DFT results

Calculations on Mn5O8 in C2/m (face: (1 0 0)) with r²SCAN+U yield an overpotential for the oxygen evolution reaction (OER) of 0.59 V, a free energy change from *OH to *O of 1.82 eV and an OH adsorption free energy of 0.73 eV.